K₃NaO (space group #221) was studied in r2SCAN, where its incompressibility equals 13 GPa.

Within r2SCAN+rVV10, K₂In₂BiAs (space group #129) is found to have an incompressibility of 24 GPa.

Fe₂IrAu₅ (space group #123) was studied in r2SCAN, where its incompressibility equals 170 GPa.

Within r2SCAN, CuScTiBSe2 (space group P3m1) is found to have an incompressibility of 102 GPa.

Within r2SCAN, Sr₂Rh₃Ir₂B₄ (space group #70) is found to have an incompressibility of 174 GPa.

Ag₂V₂Te₃ (space group #194) was studied in r2SCAN, where its incompressibility equals 63 GPa.

Mg₆Cd₂SeS₇ (space group #139) was studied in r2SCAN, where its incompressibility equals 79 GPa.

Hf₂SnO₆ (space group #60) was studied in r2SCAN, where its incompressibility equals 195 GPa.

Within r2SCAN, V4Mn3Al (space group R3m) is found to have an incompressibility of 102 GPa.

CaPb4Te5 (space group I4/m) was studied in r2SCAN+rVV10, where its incompressibility equals 44 GPa.

Within r2SCAN+rVV10, calcium iodide (space group #164) is found to have an incompressibility of 14 GPa.

NbTcGa₂Al₈ (space group #149) was studied in r2SCAN, where its incompressibility equals 125 GPa.

Within r2SCAN, BaTe3 (space group P-421m) is found to have an incompressibility of 26 GPa.

Within r2SCAN, CdAs (space group #61) is found to have an incompressibility of 59 GPa.

Within r2SCAN, Ca₅MgZn₈O₂N₈ (space group #186) is found to have an incompressibility of 132 GPa.

Within r2SCAN, Co₄Mn₁₉S₁₄ (space group #115) is found to have an incompressibility of 67 GPa.